According to optB88-vdW//rev-vdW-DF2, the dissociation of adsorbed MoCl4 into adsorbed MoCl3 and Cl on the I-covered, Si-terminated Mo3Si(110) surface (5.9 I nm⁻²) (slab area 1.35 × 10⁻¹⁴ cm² per cell) (remark: the same calculation in rev-vdW-DF2 missed its lab check on clean surfaces' barriers; it binds differently on the clean surface) has a transition-state destabilization relative to the clean surface, both energies referenced to the gas (positive = less stable) of 3.41 eV.
At the PBEsol on rescaled r2SCAN geometries level, cleavage along a (100) plane doped with Ru at Mo sites in Mo (#229) (ruthenium sheet concentration 2.52/nm², equivalent to 1 in every 4 primitive planar cells, neutral supercell, split at an interlayer distance of 1.58 Å) (remark: not checked against measurements; may be of another magnetic state) shows a Griffith work of fracture after relaxation (both fracture surfaces together) of 6.59 J/m2.
At the HSE06-D3(BJ)//r2SCAN+rVV10 level, the reaction Sn* + 4 F* + Hacnac(g) → Sn vacancy + SnF3(acnac)(g) + HF(g) (acnac = 4-iminopent-2-en-2-olate) at a top Sn atom (originally bonded to 6 F) on SnF4(001) (periodic surface cell, 1.65 nm² in area) (remark: r2SCAN+rVV10 missed its lab check on which materials etch) shows a net reaction energy per atom removed of 3.36 eV.
At the HSE06 (partly with r2SCAN force constants) + T-matrix and Boltzmann transport level, an interstitial tungsten atom (W(i)) in cubic BAs (uncharged defects, concentration 1×10^20 cm^-3) (remark: the same calculation in r2SCAN missed its lab check; from a small supercell, whose images affect the defect strongly) shows an average inverse phonon lifetime due to defects at 1.5 THz of 4.1 ns⁻¹, an average inverse phonon lifetime due to defects at 2 THz of 21 ns⁻¹, an average inverse phonon lifetime due to defects at 3 THz of 420 ns⁻¹, an average inverse phonon lifetime due to defects at 4 THz of 160 ns⁻¹, an average inverse phonon lifetime due to defects at 6 THz of 140 ns⁻¹ and an average inverse phonon lifetime due to defects at 8 THz of 160 ns⁻¹.
According to hybrid DFT (HSE06), the sulfur–silicon complex (SC–SiC) in C (#227) (charge -1, spin 1/2, about Cs symmetry, nucleus: C with 3 C at 1.50 Å and 1 S at 1.97 Å, with the most spin) has a ¹³C Fermi contact term a of 207 MHz, a dipolar ¹³C hyperfine coupling constant T (A∥ = a_iso + 2T) of 40.2 MHz, a Voronoi atomic spin population ρ of 0.345 electrons, a s-projected spin magnetization within the atom's PAW sphere of 0.034 electrons and a Np↑ − Np↓ in the atom's PAW sphere of 0.220 electrons.
According to DFT (r2SCAN), Ge_3≡Ge• with added NH2 near the interface of GeO2 on Ge(001) (depth in Ge = 0.8 Å, relative to interface 1) (remark: one site in one model; this method missed its lab check) has a N–H bond length in charge state 0 of 1.016 angstrom, a harmonic N–H stretching wavenumber in charge state 0 of 3503 cm-1, an anharmonic N-H stretch wavenumber, charge state 0 of 3358 cm-1, a harmonic N–²H stretching frequency, charge state 0 of 2560 cm-1 and an anharmonic N-D stretching frequency, charge state 0 of 2482 cm-1.
According to r2SCAN with half a core hole, an O atom (neighbours Zn at 2.03 Å (which has 4 O), In at 2.18 Å (4 O), In at 2.42 Å (5 O), In at 2.42 Å (6 O); 2.07 Å from the defect) at an O vacancy (charge +2; the missing O was bonded to 1 In and 2 Zn; nearest metals Zn at 2.0 Å, Zn at 2.1 Å, In at 2.2 Å, Zn at 3.4 Å and Zn at 3.6 Å) in amorphous In-Zn oxide (In:Zn = 1:1) (1 eV broadening, energy scale calibrated to ZnO's measured peak) (remark: such values missed their lab check; a learned potential made the glass) has a X-ray absorption onset E_onset at the O K edge (0.25 Mb criterion) of 530.00 eV, a centroid energy of the O K-edge absorption spectrum between 528 and 548 eV of 537.62 eV, an O K-edge NEXAFS peak position (1st of 3) of 532.4 eV, an O K-edge absorption peak energy (2nd of 3 peaks) of 534.0 eV and an oxygen K-edge NEXAFS peak position (3rd peak out of 3) of 538.4 eV.
According to r2SCAN+rVV10, an m-ZrO2 (-111) slab in vacuum (P21/c, 6 cation layers) (H2O coverage of 2 per face, 2 La in place of Zr and 1 missing O per 44 Å² cell, central-layer dopants) (remark: not checked against measurements) has a ΔE_sol(La) (hex. La2O3 in, monoclinic ZrO2 out) of 0.880 eV per La.
According to DLPNO-CCSD(T)/CBS//B3LYP-D4 plus ωB97M-V/SMD solvation, Si–H bond cleavage in the silicon cluster model SiH2(SiH3)-H by NH2O⁻ in aqueous solution (microsolvated by 3 extra waters, 1 mol/L etchant, associative route) (remark: this method missed its lab check) has an activation free energy at 25 °C (largest rise from the reactants or any earlier minimum) of 78.0 kJ mol⁻¹ and a log₁₀(k_TST/s⁻¹) per bond (25 °C, [etchant] = 1 M) of -0.9.
According to HSE06-D3(BJ)//r2SCAN+rVV10 with a ωB97M-V cluster correction, the etch step (*Si)(*SiH)Si(OH)2 + H2O(g) + NH3(g) → (*Si)Si(OH)3 + *SiH2 + NH3(g) (H2O breaking the Si-Si chain bond, with NH3 as the proton's relay; once the site has reacted with 1 H2O) on Si(110) surface with each topmost Si atom bonded to one H atom (simulation box with 1.25 nm² in-plane area) (remark: r2SCAN+rVV10 missed its lab check on barriers; a higher saddle may lie on the way; other bonds change too; the saddle covers only a later part of the step) has a barrier height referenced to an intermediate of 1.65 eV and a transition state energy ETS referenced to the free reactants of 0.55 eV.
According to r2SCAN ΔSCF on r2SCAN+rVV10 geometries, a surface Ga atom (bonded to 3 N, and to F of the adsorbate; 0.1 Å below the adsorbate-free surface's top heavy atom) beside intact adsorbed BF3 on clean GaN(10-10) surface (adsorption density 1.01 nm⁻²) (remark: its lab check passed, but had no case like this; partly dissociated, with a bond stretched by over 18%) has a Ga 2p3/2 relative binding energy (substrate line set to zero) of 0.47 eV, an initial-state part of BE(Ga 2p3/2) − BE(substrate Ga 2p3/2) of 0.12 eV and a Ga 2p3/2 XPS shift due to final-state effects, measured from the substrate's own peak of 0.35 eV.
According to hybrid DFT (HSE06), a chromium dopant on an aluminum site (CrAl) in ordered AlSb0.5As0.5 (#115) (chemically ordered alloy) (remark: this method missed its lab check on levels) has a 300 K emission peak width (FWHM) for capture of a VBM hole by the -1 charge state of 0.24 eV.
At the RPBE on rescaled r2SCAN geometries level, a freestanding 0.2 nm (112) film of Pt2Si (#139) (1 monolayer, 300 K, transport along [1-10]) (remark: not checked against measurements) shows a Sharvin conductance per unit width of 3.00 G₀/nm, a ballistic conductance per unit area of 1.13 ×10¹⁵ S/m², a ballistic conductance per unit area normalised by its bulk value of 2.12 and a conductivity relative to bulk at the same constant relaxation time of 2.24.
At the rev-vdW-DF2 level, RuO4 on unpassivated, bare Ni(111) (molecularly adsorbed at 1.20 per nm²) shows a shortest bond from adsorbate Ru to surface Ni of 2.64 angstrom.
According to DD-r2SCAN, the fluorine–vacancy complex (FTe–VCd) in CdTe (charge-state-specific ground-state geometry) (remark: not checked against measurements) has a minimum eigenvalue of the elastic dipole tensor P(q = +1), electron chemical potential at the VBM (positive for a defect that expands the host) of -7.1 eV, an intermediate principal double-force moment of the defect (elastic dipole, positive = expansive), charge +1, Fermi level at the top of the valence band of 0.5 eV and a maximum principal elastic dipole, charge +1, EF − E_VBM = 0 (positive for expansion) of 2.3 eV.
At the harmonic transition-state theory on rev-vdW-DF2 level, the reaction SiH2I2* → SiH2I* + I* on Si-terminated tetragonal WSi2(112) precovered with 9.6 CO per nm² (1.24 nm² cell) (remark: this method missed its lab check on clean surfaces' barriers; the surface itself rearranges; the layer rearranges into a lower form than its reference; an adsorbed state may be short-lived; the layer has a lower arrangement that the search missed; the barrier may be too high, as the path starts above the reactants' lowest state; counts from the reactant's rearranged layer; the top may be too high, as its layer is in a higher form than the reactant's; the search may have missed a lower arrangement of the layer; may include a further rebuilding of the surface; the layer is metastable; only an estimate, as no saddle converged) shows a log10 of the forward rate coefficient in s⁻¹ at 200 °C of -6.4, a log10 of the forward rate coefficient in s⁻¹ at 300 °C of -2.9, a log10 of the forward rate coefficient in s⁻¹ at 400 °C of -0.4 and a log10 of the reverse rate constant in s⁻¹ at 300 °C, per site at unit coverages of -16.4.